DFT results

In2Al3P4As (space group R3m) was studied in DFT-PBEsol, where its minimum optical phonon frequency ω_min at the Γ point (imaginary modes negative) equals 42.50 1/cm, its average electronic part of the relative permittivity equals 9.537, its orientationally averaged refractive index in the long-wavelength limit equals 3.088 and its Δn (ne − no) equals 0.034. Within DFT-PBEsol, TaNb3P4 (space group C2) (+3% biaxial strain in the (001) plane, other dimensions held) is found to have a minimum optical phonon frequency ω_min at the Γ point (imaginary modes negative) of 133.7 1/cm. Within DFT-PBE, Sn2SSe (space group Pmmn) is found to have a minimum optical phonon frequency ω_min at the Γ point (imaginary modes negative) of -97.40 1/cm. Ni4HCl (space group P2/m) was studied in PET-OMat-S (machine-learned potential), where its minimum optical phonon frequency ω_min at the Γ point (imaginary modes negative) equals 52.42 1/cm. MnNi3F8 (space group P2/m) was studied in PET-OMat-S (machine-learned potential), where its minimum optical phonon frequency ω_min at the Γ point (imaginary modes negative) equals 90.43 1/cm. Within PBE+D3(BJ), SnZnS2 (space group Cm) is found to have a minimum optical phonon frequency ω_min at the Γ point (imaginary modes negative) of 71.46 1/cm, an average electronic part of the relative permittivity of 10.46 and an orientationally averaged refractive index in the long-wavelength limit of 3.235. NbWMo2 (space group Fm-3m) was studied in PET-OMat-S (machine-learned potential), where its minimum optical phonon frequency ω_min at the Γ point (imaginary modes negative) equals 179.6 1/cm. TaAlAs (space group C2) was studied in PET-OMat-S (machine-learned potential), where its minimum optical phonon frequency ω_min at the Γ point (imaginary modes negative) equals 65.69 1/cm. Within MACE-MPA-0 (machine-learned potential), Lu2ZnS4 (space group Fd-3m) is found to have a minimum optical phonon frequency ω_min at the Γ point (imaginary modes negative) of 48.02 1/cm. Within PET-OMAD-S+D3(BJ) (machine-learned potential), trigonal selenium (-1.5% strain applied along the [1-100] axis) is found to have a minimum optical phonon frequency ω_min at the Γ point (imaginary modes negative) of 143.6 1/cm. Mg2Mn2SeTe3 (space group P3m1) was studied in SevenNet-l3i5 (machine-learned potential) (remark: not the ground state), where its minimum optical phonon frequency ω_min at the Γ point (imaginary modes negative) equals 17.29 1/cm. Within GFN1-xTB (tight binding), WMoS2Se2 (space group P3m1) (+4.5% (0001) biaxial strain, out-of-plane dimension fixed) is found to have a minimum optical phonon frequency ω_min at the Γ point (imaginary modes negative) of 15.99 1/cm. Within PET-MAD-S 1.6 (machine-learned potential), Pt4S4SeTe3 (space group R3m) is found to have a minimum optical phonon frequency ω_min at the Γ point (imaginary modes negative) of 71.44 1/cm. Within PET-OMat-S (machine-learned potential), MoVF6Cl2 (space group Fm-3m) (remark: not the ground state) is found to have a minimum optical phonon frequency ω_min at the Γ point (imaginary modes negative) of 73.47 1/cm. Within PET-OMat-S (machine-learned potential), Ta2NbVSi2 (space group P3m1) is found to have a minimum optical phonon frequency ω_min at the Γ point (imaginary modes negative) of 39.83 1/cm. Within PBE+D3(BJ), β-indium monoselenide is found to have a minimum optical phonon frequency ω_min at the Γ point (imaginary modes negative) of 10.53 1/cm.